Simulation summary

| crystal | theory | remark | Hf-C separation at the saddle point for the dissociating bond [angstrom] | imaginary frequency of the transition state (magnitude, rigid slab) [1/cm] | net adsorbate charge at the transition state from Bader analysis [e] | ΔZPE‡ (forward) [eV] |
|---|---|---|---|---|---|---|
| the reaction Hf(cyclo[CCHCHCHCH])(Cp)* → Hf(cyclo[CCHCHCHCH])* + (Cp)* on Hf/N-terminated HfN(100) | rev-vdW-DF2 | DFT didn't follow the whole path | 3.90 | 84 | -0.94 | -0.01 |